With ωB97M-V/SMD//B3LYP-D4, we obtain for HF attack in aqueous solution that breaks the Si–Si bond of the silicon model compound SiF3-SiF3 (associative pathway, 3 additional explicit waters, etchant concentration 1 mol/L) (remark: this method missed its lab check; in ωB97M-V/SMD it lies below a neighboring minimum, so is no barrier from that side) a free energy of the third transition state (Si–O bond forming, hydrogen transfer) with respect to the isolated reactants at 25 °C of 6.1 kJ/mol. With LC-ωPBE-D3(BJ)/SMD//B3LYP-D4, we obtain for the aqueous cleavage of the Si-C bond of Si(OH)3-CH2Si(OH)3 (a cluster model of SiC or SiCO) by acid hydrolysis with H3O⁺ (3 further explicit waters, etchant at 1 mol/L, dissociative path) (remark: this method missed its lab check; no saddle was found, so a constrained structure stands in for it; probably too high, as the hydronium must stay beside the bond) a free energy of the third transition state (Si–O bond forming, hydrogen transfer) with respect to the isolated reactants at 25 °C of 166.1 kJ/mol. Calculations on the aqueous cleavage of the B-O bond of BF2-OSi(OH)3 (a cluster model of borosilicate glass) by water (helped by NH3) (3 further explicit waters, etchant at 1 mol/L, associative path) with ωB97M-V/C-PCM//B3LYP-D4 (remark: this method missed its lab check; no saddle was found, so a constrained structure stands in for it) yield a free energy of the third transition state (B-O bond breaking) with respect to the isolated reactants at 25 °C of 7.9 kJ/mol. With ωB97M-V/SMD//B3LYP-D4, we obtain for aqueous In-P scission with HBr as the etching species (In(OH)2(H2O)-PH2 cluster for InP) (route starting with metal binding of the new group, in 1 M pre-associated etchant with 3 extra explicit solvent waters) (remark: this method missed its lab check; in ωB97M-V/SMD it lies below a neighboring minimum, so is no barrier from that side; includes the metal's uptake of water; the metal may hold too few waters) a free energy of the third transition state (In-P bond breaking) with respect to the isolated reactants at 25 °C of -36.9 kJ/mol. Calculations on the aqueous cleavage of the In-As bond of In(OH)2(H2O)-AsH2 (a cluster model of InAs) by HF (3 further explicit waters, etchant at 1 mol/L, a path on which the metal first binds the new group) with DLPNO-CCSD(T)/CBS//B3LYP-D4 plus ωB97M-V/SMD solvation (remark: this method missed its lab check; in ωB97M-V/SMD it lies below a neighboring minimum, so is no barrier from that side; includes the metal's uptake of water; the metal may hold too few waters) yield a free energy of the third transition state (In-As bond breaking) with respect to the isolated reactants at 25 °C of 20.3 kJ/mol. With ωB97M-V/SMD//B3LYP-D4, we obtain for the aqueous reaction of OH⁻ and N(CH3)4⁺ with Si(NH2)F2-N(SiH3)2 (a model cluster for Si3N4) that breaks the Si–N bond (microsolvated by 3 additional H2O, c(preassociated etchant) = 1 mol/L, associative path) (remark: this method missed its lab check; in ωB97M-V/SMD it lies below a neighboring minimum, so is no barrier from that side) a free energy of the H-transfer transition state TS3 relative to the isolated reactants at 25 °C of -9.7 kJ/mol. With PBE0-D3(BJ)/SMD//B3LYP-D4, we obtain for water attack facilitated by NH3(aq) on the SiN_x model cluster Si(NH2)(OH)2-N(SiH3)2 with rupture of the Si–N bond (associative pathway, 3 additional explicit waters, etchant concentration 1 mol/L) (remark: this method missed its lab check; in ωB97M-V/SMD it lies below a neighboring minimum, so is no barrier from that side) a free energy of the H-transfer transition state TS3 relative to the isolated reactants at 25 °C of 50.0 kJ/mol and a ΔG(TS4) vs. separated reactants (Si-N breaks, H transfer, 25 °C) of 53.9 kJ/mol. With r2SCAN-D4/SMD//B3LYP-D4, we obtain for the aqueous reaction of OH⁻ and N(CH3)4⁺ with Si(NHSiH3)(OH)2-NHSiH3 (a model cluster for Si3N4) that breaks the Si–N bond (microsolvated by 3 additional H2O, c(preassociated etchant) = 1 mol/L, associative path) (remark: this method missed its lab check; in ωB97M-V/SMD it lies below a neighboring minimum, so is no barrier from that side) a Gibbs free energy of TS3 (Si-N bond cleavage and H transfer) relative to the separated reactants at 25 °C of 25.9 kJ/mol. With DLPNO-CCSD(T)/CBS//B3LYP-D4 plus ωB97M-V/SMD solvation, we obtain for the aqueous etch step in which water, assisted by NH3, cleaves the Si-Si bond of the Si cluster model SiH2F-SiH3 (associative pathway, 3 additional explicit waters, etchant concentration 1 mol/L) (remark: this method missed its lab check; in ωB97M-V/SMD it lies below a neighboring minimum, so is no barrier from that side) a free energy of the H-transfer transition state TS3 relative to the isolated reactants at 25 °C of 37.1 kJ/mol. Calculations on the wet-etch step in which H3PO4 in water breaks the Ge-O bond of Ge(OH)F2-OSiH3 (cluster model of the oxide formed on SiGe) (associative pathway, 3 additional explicit waters, etchant concentration 1 mol/L) with PBE0-D3(BJ)/SMD//B3LYP-D4 (remark: this method missed its lab check; in ωB97M-V/SMD it lies below a neighboring minimum, so is no barrier from that side) yield a free energy of the H-transfer transition state TS3 relative to the isolated reactants at 25 °C of -9.9 kJ/mol and a Gibbs free energy of the fourth transition state (H transfer) relative to the separated reactants at 25 °C of 4.1 kJ/mol. Calculations on the HF-induced splitting of the Si–N bond in a water-solvated silicon nitride cluster (SiF3-NHSiF3) (associative pathway, 3 additional explicit waters, etchant concentration 1 mol/L) with ωB97M-V/SMD//B3LYP-D4 (remark: this method missed its lab check; in ωB97M-V/SMD it lies below a neighboring minimum, so is no barrier from that side) yield a free energy of the H-transfer transition state TS3 relative to the isolated reactants at 25 °C of 0.2 kJ/mol. With LC-ωPBE-D3(BJ)/SMD//B3LYP-D4, we obtain for Si–O bond cleavage in Si(OSiH3)F2-OSiH3 (a cluster model of SiO2) by HF2⁻ in aqueous solution (associative pathway, 2 additional explicit waters, etchant concentration 1 mol/L) (remark: this method missed its lab check; in ωB97M-V/SMD it lies below a neighboring minimum, so is no barrier from that side) a free energy of the H-transfer transition state TS3 relative to the isolated reactants at 25 °C of 23.9 kJ/mol.